Simulation summary

With r2SCAN, we obtain for a random fcc Cu0.75Pt0.25 solid solution a lattice parameter (a) of 3.691 Å, an average bond length between copper atoms of 2.592 Å, an average Cu-Pt bond length, d_avg of 2.622 Å and an average bond length between platinum atoms of 2.710 Å. Calculations on CHNH2* dissociation to CHNH* + H* at the (111) surface of molybdenum with r2SCAN+rVV10//rev-vdW-DF2 (remark: the same calculation in rev-vdW-DF2 missed its lab check) yield an activation energy (Ea) relative to the adsorbed reactant state of 0.81 eV. Calculations on a Ga atom (neighbours O at 1.83, 1.84 and 1.91 Å; H at 1.73 Å; nearest metal Zn at 2.76 Å; 1.73 Å from the defect) at an O vacancy holding one H (charge 0; as H on metal; the missing O was bonded to 2 Ga and 1 Zn; nearest metals Ga at 1.8 Å, Ga at 2.0 Å, Zn at 2.4 Å, Ga at 3.6 Å and Ga at 3.7 Å) in amorphous Ga-Zn-O with Ga:Zn = 1:1 with HSE06 on r2SCAN geometries (remark: not checked against measurements; a learned potential made the glass; this method's Ga and In couplings were 30 to 70% too small in two measured radicals; the isotropic part lacks core polarization; this form is never the stable one in HSE06) yield a ⁶⁹Ga isotropic hyperfine coupling constant of 161 MHz, a principal hyperfine parameter Aii(⁶⁹Ga), smallest by absolute value of 136 MHz, a gallium-69 principal hyperfine parameter A of intermediate magnitude of 138 MHz and a largest-magnitude ⁶⁹Ga A-tensor principal component of 211 MHz. Calculations on the reaction [CH2O]* + Mo(NtBu)2(NMe2)2 → NMe2* + [CH2O]Mo(NtBu)2(NMe2)* (Mo(NtBu)2(NMe2)2 = bis(tert-butylimido)bis(dimethylamido)molybdenum) at a full inhibitor layer of trimethoxy(propyl)silane (bound by Si(nPr)(OMe)3 → SiC5H13O2* + CH2O* + ½ H2; 2.0 per nm²) on clean W(110) (A = 1.48 nm², P = 10 Pa) with transition-state theory on r2SCAN+rVV10 (remark: not checked against measurements; an unconfirmed saddle; with estimated vibrations) yield an activation energy for reaction out of the adsorbed state from the Arrhenius equation at 250 °C of 2.34 eV, a log10 A (s⁻¹), reaction from the adsorbed state, 250 °C of 9.3, a base-10 logarithm of the unimolecular rate constant from the adsorbed state in s⁻¹ at 250 °C of -13.3, a base-10 logarithm of the reverse rate coefficient in s⁻¹ at 250 °C of 7.7 and a log10 of the forward turnover frequency in s⁻¹ at 250 °C, neglecting the reverse reaction of -21.3. With r2SCAN, we obtain for a Zn atom (bonded to 5 O; to 4 O without the defect; 2.57 Å from the defect) at interstitial H (charge -1; as a hydroxyl; nearest metals Ga at 2.5 Å, Ga at 2.6 Å, Zn at 2.6 Å, In at 2.7 Å and Ga at 2.8 Å) in InGaZnO4 (amorphous, quench rate = 270 K/ps) (remark: such values missed their lab check; a learned potential made the glass; it may ionize in a larger cell; metals trap two of the electrons, and in HSE06 such forms are almost never as stable as charge +1; includes a lasting rearrangement of the glass) a C_Q(⁶⁷Zn) of -29.0 MHz and an EFG asymmetry parameter η of 0.75. With r2SCAN, we obtain for an unsupported (110) film with a thickness of 0.91 nm, made of MoSi2 [I4/mmm] (4-atomic-layer-thick film) a N(EF) of 0.308 states/(eV atom). With PBE0-D3(BJ)//ωB97X-D3(BJ), we obtain for the gas-phase dissociative ionization e⁻ + Hf(OMe)4(NHMe2) → Hf(OMe)3(NHMe2) + OCH3⁺ (rearranged) + 2 e⁻ (remark: not checked against measurements) a thermodynamic threshold (T = 0 K) of 12.26 eV. With RPBE-D3//r2SCAN+rVV10, we obtain for AlMe3 adsorbed on bare monoclinic HfO2(-111) (associative (non-dissociative) adsorption at 0.76 nm⁻²) (remark: not checked against measurements; counts from the monomer, though the vapour can be largely dimers) an adsorption energy E_ads (negative = exothermic) of -1.87 eV. Calculations on the gas-phase reaction Ru(EtCp)Me(CO)2 + NH3 → Ru(EtCp)(NH2)(CO)2 + CH4 with PBE0-D3(BJ) yield a magnitude of the imaginary frequency at the transition state of 1170 cm⁻¹, a d(N-H) of the breaking bond in the transition state of 1.455 Å, a d(Ru-C) of the breaking bond in the transition state of 2.338 Å, a length of the incipient C-H bond at the first-order saddle point of 1.305 Å and a length of the incipient Ru-N bond at the first-order saddle point of 2.105 Å. Calculations on the gas-phase reaction Rh(MeCp)(chd) → Rh(MeCp) + chd (chd: 1,3-cyclohexadiene) with a collision-limit estimate on ωB97M(2)//PBE0-D3(BJ) with Lindemann falloff (remark: not checked against measurements; the products need a change of spin) yield a lg(k_upper / s⁻¹) at 300 °C, 100 Pa of N2 of -13.5. Calculations on Fe_In in bixbyite In2O3 (charge 0, spin 5/2, on the In site with 6 O at a mean 2.19 Å, about C2 symmetry, nucleus: Fe with 6 O at 2.02 to 2.16 Å, part of the defect and with the most spin) with DD-PBE0 on HSE06 geometries yield an integrated spin magnetization in the atom's Voronoi volume of 4.301 electrons. Calculations on the AlH(CH3)2Cl* + RuCl(CO)3* → Ru(CH3)Cl(CO)3* + AlH(CH3)Cl* step on the (100) surface of RuAl with Al termination with harmonic transition-state theory on r2SCAN+rVV10//rev-vdW-DF2 (remark: the same calculation in rev-vdW-DF2 missed its lab check on barriers) yield a log10 of the forward rate constant in s⁻¹ at 200 °C, per site at unit coverages of -9.8, a log10 of the forward rate constant in s⁻¹ at 300 °C, per site at unit coverages of -6.0, a log10 of the forward rate constant in s⁻¹ at 400 °C, per site at unit coverages of -3.4 and a log10 of the backward rate constant in site⁻¹ s⁻¹ at 300 °C and unit coverages of 2.0. With transition-state theory on ωB97M-V//r2SCAN+rVV10, we obtain for the reaction [C2H3O2]* + Hf(NEtMe)4 → NEtMe* + [C2H3O2]Hf(NEtMe)3 (Hf(NEtMe)4 = tetrakis(ethylmethylamido)hafnium) at a full inhibitor layer of acetic acid (bound by AcOH + OH* → C2H3O2* + H2O; 3.4 per nm²) on amorphous SiO2 with 4.1 OH per nm² (1.45 nm² cell, gas at 10 Pa) (remark: not checked against measurements; an unconfirmed saddle; one patch of a glass that a learned potential made; the slab has a lower form; with estimated vibrations) a log10 of the net rate per site in s⁻¹ at 150 °C, ignoring competing reactions of -3.4, a log10 of the net rate per site in s⁻¹ at 250 °C, ignoring competing reactions of -4.3 and a log10 of the net rate per site in s⁻¹ at 350 °C, ignoring competing reactions of -4.8. With RPBE//r2SCAN+rVV10, we obtain for the reaction SiH2(g) + CH3* → CH2(SiH3)* (insertion in a surface bond) at a surface C atom at a step's edge on bilayer-stepped 4H-SiC(0001), otherwise H-saturated (H bonded to a neighbouring C, A = 2.62 nm² per cell) (remark: not checked against measurements) an activation barrier from the adsorbed state of 1.01 eV and a reverse activation energy of 2.56 eV. With r2SCAN+rVV10, we obtain for wurtzite AlN with Zn on 33.3% of the cation sites and Ta on 16.7% of the cation sites (stress-free, one quasi-random Al24Zn16Ta8N48 cell) (remark: this method missed its lab check; linear only in small strains) a kt² of 14.9 %. Calculations on the gas-phase dissociative electron attachment e⁻ + MoO2(OMe)2 → MoO(OMe)2 + O⁻ with r2SCAN-D4//ωB97X-D3(BJ) (remark: not checked against measurements; a ground state's spin is unsure) yield a thermodynamic threshold (T = 0 K) of 5.56 eV.